{"compound": "La₂Hf₂O₅S₂", "space_group": "I4/mmm, No. 139", "method": "r²SCAN", "ω_LO,max [1/cm]": 962}
{"compound": "TaSb2", "space_group": "C2/m", "method": "HSE06+SOC", "S (undoped, highest-σ direction, 300 K) [uV/K]": -13, "S (undoped, highest-σ direction, 600 K) [uV/K]": -31, "S (undoped, highest-σ direction, 900 K) [uV/K]": -45, "intrinsic S at room temperature along the principal axis with the second-largest σ [uV/K]": -13, "intrinsic S at T = 600 K along the principal axis with the second-largest σ [uV/K]": -24, "intrinsic S at T = 900 K along the principal axis with the second-largest σ [uV/K]": -27}
{"compound": "Co₅B₁₆", "space_group": "Pmma, No. 51", "method": "r²SCAN", "mean Co on-site force constant [N/m]": 245, "mean B on-site force constant [N/m]": 287}
{"compound": "BiInO₂", "space_group": "P6₃/mmc, No. 194", "method": "r²SCAN", "remark": "has imaginary modes; may be too low, without LO-TO splitting", "ω_max [1/cm]": 531}